DFT results

formula & case & functional & remark & common logarithm of the uptake rate on H-terminated SiGe normalized to that on SiO₂ (lower limit, 150 °C) & common logarithm of the uptake rate on H-terminated SiGe normalized to that on SiO₂ (lower limit, 250 °C) & log10 uptake rate ratio (H-terminated SiGe over SiO₂, 150 °C, upper bound) & log10 uptake rate ratio (H-terminated SiGe over SiO₂, 250 °C, upper bound) \\
\hline
Si0.5Ge0.5(100)-(2×1), with one H on each dimer atom versus amorphous SiO2 with 4.1 OH per nm² & initial uptake of tricarbonyl(trimethylenemethane)ruthenium after the inhibitor (dimethylamino)trimethylsilane (100 Pa; a full layer wherever it stays), precursor at 10 Pa & transition-state theory on HSE06-D3(BJ)//r²SCAN+rVV10 (no better than guessing on published processes) & r2SCAN+rVV10 missed its lab check on sticking probabilities; first steps on ideal surfaces, not a film's selectivity; one patch of a glass that a learned potential made; the limits are for a further step that takes 1 s or no time; the reference surface relaxed to a lower form; the slab has a lower form; this approach missed its lab check on selectivity; uptake on H-terminated SiGe is rough; uptake on SiO2 is rough & 19.1 & 15.6 & 23.0 & 19.5 \\